Computed values

We ran RPBE on r2SCAN geometries on Rh on Cu's site at the extrinsic stacking fault on (111) in Cu (Fm-3m) (remark: not checked against measurements) and found that its segregation energy (on the site nearest the fault plane, negative if bound) is 0.021 eV and its segregation energy (on the lowest site near the fault, negative if bound) is 0.008 eV.
When octamethylcyclotetrasiloxane adsorbed on α-cristobalite SiO2(101) with 4.9 single silanols per nm² (associative (non-dissociative) adsorption at 0.61 nm⁻²) is calculated with r2SCAN+rVV10, the net Bader charge on the adsorbate is 0.07 e and the vacuum level shift on adsorption is -0.80 eV.
We ran HSE06 ΔSCF on r2SCAN+rVV10 geometries on a surface Zn atom (bonded to 4 O; 0.8 Å below the adsorbate-free surface's top heavy atom) beside intact adsorbed MgCp2 on am-InGaZnO4 with a surface OH concentration of 6.9 per nm² (surface concentration Γ = 0.86 nm⁻²) (remark: its lab check passed, but had no case like this; one small patch, and a learned potential made the glass; the surface is metastable, as it has a lower form; partly dissociated, with a bond stretched by over 18%; its calibration, in a metal, may not carry over; a bond of the surface opens) and found that its core-level Zn 2p3/2 binding energy (from the vacuum level of the adsorbate-free surface, calibrated to one measured line) is 1026.32 eV.
When the reaction Hf(NO3)4 → HfN4O12* (with its ring open) at a full inhibitor layer of acetic acid (bound by AcOH → C2H3O2* + ½ H2; 7.6 per nm²) on clean (0001) facet of Ru (lateral cell area 1.57 nm², under 10 Pa of gas) is calculated with transition-state theory on optB88-vdW//r2SCAN+rVV10 (remark: not checked against measurements; an inhibitor lifts off the surface, over an unknown barrier; includes a rearrangement of the surface; the inhibitors move aside, over an unknown barrier; with estimated vibrations), the log10 of the reaction probability per collision (250 °C) is -0.7.
We ran PBEsol ΔSCF on r2SCAN geometries on C_Si in c-Si (charge 0, atom: Si with 1 C at 2.02 Å and 3 Si at 2.40 Å, 2.0 Å from the defect) (remark: such values missed their lab check; one k-point can split like atoms by about 0.3 eV; the frozen core may make Si's shifts 10 to 20% too large; r2SCAN's shift here is over 100% off that measured for like bonds) and found that its core-level Si 2p binding-energy shift (relative to the perfect crystal) is 0.60 eV.
We ran LC-ωPBE-D3(BJ)/SMD//B3LYP-D4 on Si-O bond breaking by HF2⁻(aq) in SiO2 modeled as a Si(OH)F2-OSiH3 cluster (no further explicit waters, etchant at 1 mol/L, associative path) (remark: this method missed its lab check; the change with temperature is unreliable; with so few waters the separated reactants lie too high, so the etchant seems too reactive) and found that its log10 of the Eyring rate per bond in s⁻¹ (80 °C, 1 mol/L of etchant) is 5.5.
When the gas-phase dissociation ReO3Me⁻ → ReO3 + CH3⁻ is calculated with ωB97M-V//ωB97X-D3(BJ) (remark: not checked against measurements), the dissociation energy at 0 K is 4.86 eV.
When the product complex of the gas-phase ligand exchange Ti(N(CH3)2)4 + AlCl3 → Ti(N(CH3)2)3Cl + Al(N(CH3)2)Cl2 (singlet) is calculated with ωB97M-V//ωB97X-D3(BJ) (remark: not checked against measurements), the enthalpy at 298 K relative to the separated reactants is -193.0 kJ/mol.
When a full inhibitor layer of (dimethylamino)trimethylsilane (bound by SiMe3(NMe2) + H* → SiC3H9* + C2H7N) on amorphous Al2O3 film surface with an areal OH density of 7.2/nm² (grafting density 2.7 molecules/nm², 1.11 nm² simulation cell) is calculated with r2SCAN+rVV10 (remark: one patch of a glass that a learned potential made; the slab has a lower form), the mean length of the Si-O bonds to the surface is 1.63 Å, the mean Bader charge of a molecule's largest adsorbed fragment is 0.83 e and the change in the cell's dipole moment from the uninhibited surface (positive if its positive end points outward) is -0.16 e Å.
When Al at the Σ13 (510)[001] symmetric tilt grain boundary in bcc Mo (substituting for Mo 3.0 Å from the boundary plane, one solute atom per 0.76 nm²) is calculated with r²SCAN (remark: this method missed its lab check), the segregation energy from a substitutional site in bulk Mo (negative if bound) is 0.06 eV.
When the In_Hf–V_O complex in monoclinic HfO2 (P21/c, monoclinic) (charge 0, spin 1/2, on the O site with 3 Hf at a mean 2.08 Å, about C1 symmetry, nucleus: O with 4 Hf at 2.13 to 2.32 Å, 4.11 Å from the atom with the most spin) is calculated with DD-PBE0 on HSE06 geometries (remark: this charge is never the stable one), the isotropic ¹⁷O hyperfine coupling a is -14.5 MHz, the axial ¹⁷O hyperfine coupling b (A∥ = a + 2b) is -3.99 MHz, the quadrupole coupling eQVzz/h of ¹⁷O is -0.88 MHz and the net spin on the atom (in its Voronoi cell) is 0.057 electrons.
When the electron-attachment-induced cleavage of vapor-phase CH2FO into neutral HCHO and the atomic fluorine anion (parent molecule: fluoromethoxy radical) is calculated with ωB97M-V//ωB97X-D3(BJ) (remark: not checked against measurements), the thermochemical threshold energy at 0 K is -1.43 eV.
We ran r²SCAN on hexagonal HfMo2 (P63/mmc, hexagonal) (structure optimized with r2SCAN) and found that its product ρλ of resistivity and mean free path (constant mean free path, along a) is 14.2 ×10⁻¹⁶ Ω m², its product ρλ of resistivity and mean free path (constant mean free path, along c) is 16.9 ×10⁻¹⁶ Ω m² and its product ρλ of resistivity and mean free path (constant mean free path, from the conductivity's mean over directions) is 15.0 ×10⁻¹⁶ Ω m².
We ran r²SCAN on O_i in cubic In2O3 (charge 0, atom: In with 7 O at 2.16 to 2.24 Å, 2.2 Å from the defect) and found that its Bader charge of In (ground state) is 1.98 e and its change in the Bader charge of In (from the perfect crystal) is 0.05 e.
We ran HISS + one-dimensional multiphonon theory with HSE06 coupling on C_i in beta-Si3N4 (spin-polarized, total moment 1 μB at charge state -1 and 0 μB at charge state -2, not the lowest-energy structure but a metastable one at charge state -1) (remark: from an extrapolated curve; other routes probably dominate; near or past the s-wave limit, so it only shows fast capture; depends on where the coupling is taken; such values missed their lab check badly, and real capture can be far faster) and found that its direct multiphonon capture cross-section at 300 K (hole capture at charge -2) is 6.6e-19 cm².